First-principles data

| formula | space group | case | theory | remark | isotropic part of the zinc-67 hyperfine coupling [MHz] | ⁶⁷Zn anisotropic hyperfine constant b (A∥ = a + 2b) [MHz] |
|---|---|---|---|---|---|---|
| wurtzite zinc(II) oxide | P63mc | Li-vacancy pair (Li_Zn–V_O), charge 0, spin 1/2, about Cs symmetry, nucleus: Zn with 3 O at 1.93 to 1.94 Å, 3.27 Å from the atom with the most spin | hybrid DFT (HSE06) | this charge is never the stable one; the isotropic part lacks core polarization | 88.7 | 6.29 |
| indium gallium zinc oxide (InGaZnO4) | P2/m | W-vacancy pair (W_In–V_Ga), Ga and Zn ordered in rows, charge -1, spin 1/2, on the In site with 6 O at a mean 2.19 Å, about C1 symmetry, nucleus: Zn with 4 O at 1.96 to 2.01 Å, 3.62 Å from the atom with the most spin | r²SCAN on HSE06 geometries | sensitive to the k-mesh; the isotropic part lacks core polarization | 5.76 | 0.29 |
| zinc-blende gallium(III) phosphide | - | Mg-Zn pair (Mg_Ga–Zn_Ga), charge -1, spin 1/2, about Cs symmetry, nucleus: Zn with 4 P at 2.34 to 2.40 Å, part of the defect, 2.36 Å from the atom with the most spin | DD-PBE0 on HSE06 geometries | probably depends on the cell's size; the isotropic part lacks core polarization | -12.7 | 3.02 |
| w-aluminium nitride | - | Zn-H pair (Zn_Al–H_i), charge +1, spin 1/2, about Cs symmetry, nucleus: Zn with 1 H at 1.85 Å, 3 N at 1.89 to 2.04 Å and 2 Al at 2.62 to 2.63 Å, part of the defect, 2.04 Å from the atom with the most spin | r²SCAN on HSE06 geometries | the isotropic part lacks core polarization | -61.6 | 8.27 |
| sapphire (aluminium oxide) | - | Ca-Zn pair (Ca_Al–Zn_Al), charge -1, spin 1/2, about C1 symmetry, nucleus: Zn with 5 O at 1.90 to 2.25 Å, part of the defect, 2.33 Å from the atom with the most spin | DD-PBE0 on HSE06 geometries | the isotropic part lacks core polarization | -18.9 | -1.60 |
| bixbyite yttrium(III) oxide | - | Zn substitutional on Y (Zn_Y), charge +2, spin 3/2, on the Y site with 6 O at a mean 2.28 Å, about C3 symmetry, nucleus: Zn with 3 O at 1.94 Å, part of the defect, 2.91 Å from the atom with the most spin | PBEsol on HSE06 geometries | a lower, rearranged state exists; the ground state is unsure; the isotropic part lacks core polarization | -3.56 | 0.04 |
| diamond cubic elemental silicon | - | Zn-Co pair (Zn_Si–Co_i), charge 0, spin 1/2, about Cs symmetry, nucleus: Zn with 4 Si at 2.29 to 2.60 Å and 1 Co at 2.40 Å, part of the defect, 2.4 Å from the atom with the most spin | r²SCAN on HSE06 geometries | the ground state is unsure; may be spin-contaminated; the isotropic part lacks core polarization | -4.58 | -4.99 |
| wurtzite gallium(III) nitride | P63mc | Mn-Zn pair (Mn_Ga–Zn_Ga), charge +1, spin 1, about Cs symmetry, nucleus: Zn with 4 N at 1.99 to 2.18 Å, part of the defect, 3.24 Å from the atom with the most spin | hybrid DFT (HSE06) | the isotropic part lacks core polarization | 3.99 | 0.23 |
| monoclinic gallia | - | Li-Zn pair (Li_Ga–Zn_Ga), charge 0, spin 1/2, on the Ga site with 4 O at a mean 1.84 Å and the Ga site with 4 O at a mean 1.84 Å, about C1 symmetry, nucleus: Zn with 4 O at 1.87 to 2.13 Å, part of the defect, 3.2 Å from the atom with the most spin | PBEsol on HSE06 geometries | the isotropic part lacks core polarization | -8.88 | -1.14 |